Computed values

NiPt2 (Fm-3m) | r2SCAN | DOS within ~0.2 eV of EF 0.654 states/eV per atom | avg. Fermi velocity vF 3.377 10⁵ m/s | DOS spin polarization near EF -41.00 % | highest spin moment of any atom 1.217 μ_B
PtTe, freestanding sheet | r2SCAN+rVV10 | DOS within ~0.2 eV of EF 0.543 states/eV per atom
WC-type CrC (P-6m2), -3% biaxial strain in the (0001) plane, other dimensions held | PBEsol | DOS within ~0.2 eV of EF 0.277 states/eV per atom | avg. Fermi velocity vF 4.237 10⁵ m/s | energy relative to the unstrained structure 40.95 meV atom⁻¹ | mean biaxial stress (tension positive) -28.97 GPa
NbMoSe3Te (P3m1) | rev-vdW-DF2 | DOS within ~0.2 eV of EF 0.506 states/eV per atom
WTaSe3Te (P3m1) | PBE+D3(BJ) | DOS within ~0.2 eV of EF 0.634 states/eV per atom
D022 TaAl3 (I4/mmm) | TPSS | DOS within ~0.2 eV of EF 0.156 states/eV per atom | avg. Fermi velocity vF 3.503 10⁵ m/s
Ba2TiNbO6 (P4/mmm), on the lattice of Sr2TiNbO6 | r2SCAN | DOS within ~0.2 eV of EF 0.199 states/eV per atom
AgO (P42/mmc) | WC | DOS within ~0.2 eV of EF 0.440 states/eV per atom | avg. Fermi velocity vF 3.594 10⁵ m/s